First-principles data

Q: What does vdW-DF2 give for the (101) surface plane of zinc aluminum selenide (ZnAl2Se4) (#121) (4.9 Å thin film)?
A: The ionization potential is 6.40 eV.

Q: What does r2SCAN+D3(BJ)-ATM give for the (110) surface of BeCdSe2 (Pmc21) (13.5 Å film)?
A: The ionization potential is 5.96 eV.

Q: What does hybrid DFT (HSE06) give for Ba2SbSnP(010) (#11) (9.2 Å thin film)?
A: The ionization potential is 3.78 eV.

Q: What does DFT (r2SCAN) give for Se substituting for Br (next to 3 Pb) in a sheet of CaPb2Br6 (1 in 18)?
A: The ionization potential is 6.92 eV.

Q: What does DFT-PBEsol give for a (11-20)-cut slab of ZnSnSbBi (thickness t ≈ 9 Å (ordered-cell indices), As substitution at the outermost Bi sites)?
A: The ionization potential is 4.61 eV.

Task: estimate the DFT (r2SCAN) result for SnAg2Se2Te(010) (#36) (7.5 Å thin film).
Answer: ionization potential 5.26 eV

Q: What does HISS give for the (010) surface of Cd4HgS3Te2 (Cm) (6.5 Å film)?
A: The ionization potential is 6.27 eV.

Q: What does DFT-PBEsol give for a substitutional Se impurity at the Br site in a sheet of scandium tribromide (ScBr3) (4.17% Se substitution)?
A: The ionization potential is 6.77 eV.

Q: What does rVV10 give for a nanosheet of HfTeSe4 (#10) (3-layer stack)?
A: The ionization potential is 5.77 eV.

Q: What does MS2 give for a sheet of beta-As2Te3 (R-3m) (3 layers)?
A: The ionization potential is 4.76 eV.

Q: What does WC give for a (010)-cut slab of silicon disulfide (SiS2) (thickness ≈ 12 Å, Te substituted for the outermost S)?
A: The ionization potential is 5.76 eV.

Task: estimate the DFT-PBEsol result for the (110) surface of LaOH (F-43m) (6.0 Å film).
Answer: ionization potential 4.08 eV